We ran DFT-PBEsol on a neutral Al-on-Co antisite in Rh2CoAl4 in P4/mmm (28-atom cell) and found that its density of states N(E) averaged over approximately E_F ± 0.4 eV is 0.405 states/eV per atom, its near-E_F spin polarization is 5.34 %, its total magnetic moment per cell is 0.947 Bohr magnetons and its maximum atom-resolved spin moment is 0.452 Bohr magnetons.